DFT results

Compound  Space group  System  Functional  Remark  Isotropic ⁷³Ge hyperfine constant [MHz]  Anisotropic ⁷³Ge hyperfine coupling constant b (A∥ = a + 2b) [MHz]
Ge (germanium)  -  (V_Ge–P_Ge) defect complex, at the measured lattice, charge 0, spin 1/2, about Cs symmetry, nucleus: Ge with 4 Ge at 2.45 to 2.46 Å, 4.16 Å from the atom with the most spin  r2SCAN on HSE06 geometries  probably depends on the cell's size; sensitive to the k-mesh; rough, as it's sensitive to the k-mesh; the isotropic part lacks core polarization  -7.15  -2.16
rutile germanium oxide  P42/mnm  As_Ge, charge 0, spin 1/2, about D2h symmetry, nucleus: Ge with 6 O at 1.88 to 1.91 Å, 3.45 Å from the atom with the most spin, mean of 4 alike  HSE06  this charge is never the stable one; the isotropic part lacks core polarization  -14.2  -0.27